* HfSiC₂ in P-4m2, tetragonal, boron incorporated on the carbon sublattice, 1-in-16 replacement: AK13 net spin moment of the cell 1 μB, largest spin moment on one atom 0.380 μB
* Ag₂CuSiS₄ in I-4, tetragonal, antimony incorporated on the silicon sublattice, 1-in-4 replacement: DFT (r2SCAN) substitution energy 1.64 eV
* Nb₃Si₂ in P4/mbm, tetragonal, lithium incorporated on the silicon sublattice, x_Li = 4.17%: r²SCAN+SOC density of states within about 0.4 eV of the Fermi level 0.482 states/eV per atom
* SnSb3 in Pmm2, Si substituting for Sb (next to 2 Sb and 4 Sn), 1 in 24: SCAN+rVV10 (remark: doubtful: the cells may differ in a second way, such as a distortion that only some of them made, so their differences needn't come from the stated change) density of states within about 0.4 eV of the Fermi level 0.442 states/eV per atom
* TiPt₆In in P4/mmm, tetragonal, neutral titanium monovacancy, 32-atom host supercell, chemical potentials taken from the elemental phases: MACE-MPA-0 (machine-learned potential) formation energy 4.38 eV
* PuRh3 in Pm-3m, (111) surface, 6.8 Å film: SOGGA (remark: doubtful: it includes the strain energy of another functional's geometry) surface energy 2.30 J/m2
* Na₂YbCdSb₂ in Pmc2₁, orthorhombic, silver incorporated on the cadmium sublattice, 1-in-4 replacement: DFT (PBEsol) lattice constant a 4.561 Å, lattice constant b 9.085 Å, lattice constant c 7.638 Å, mean distance from the doped site to its 4 nearest neighbours 2.840 Å, change in volume per atom -1.350 %
* layered perovskite Sr₂RuO₄ in I4/mmm, tetragonal: MS-B86bl density of states within about 0.4 eV of the Fermi level 0.465 states/eV per atom
* Cu2CdSiS4 in Pmn21, Ge substituting for Cu, 1 in 8: DFT (r2SCAN) substitution energy 2.84 eV
* orthorhombic MgSiN₂ in Pna2₁, orthorhombic, cobalt incorporated on the magnesium sublattice, 1-in-8 replacement: DFT (r2SCAN) net spin moment of the cell 3 μB, largest spin moment on one atom 2.449 μB
* Ga₇N₃As₄ in R3, rhombohedral, neutral gallium monovacancy (site 3 of 3), 42-atom host supercell, chemical potentials taken from the elemental phases: DFT-LDA (remark: doubtful: it includes the strain energy of another functional's geometry) formation energy 3.47 eV
* Fe₄As₃PSe₄ in P1, triclinic: hybrid DFT (HSE06) mean electron effective mass 4.22 m_e
* Ta₂RhC in R-3m, rhombohedral, niobium incorporated on the tantalum sublattice, 1-in-14 replacement: DFT (r2SCAN) substitution energy 0.14 eV
* Na₂PtS₂(100) in Cmc2₁, orthorhombic, film 3.6 angstroms in thickness: DFT (PBEsol) electron affinity 2.88 eV
* Y2ScRh3, (010) film, about 14 Å thick ({110} on the underlying cubic axes), with Pt for the outermost Rh: DFT-LDA (remark: doubtful) density of states within about 0.2 eV of the Fermi level 0.453 states/eV per atom
* ScZn₂BiO₆ in R3, rhombohedral, neutral scandium monovacancy, 40-atom host supercell: DFT (r2SCAN) mean outward shift of the defect site's first shell of neighbours 0.140 Å, largest shift of a host atom 0.412 Å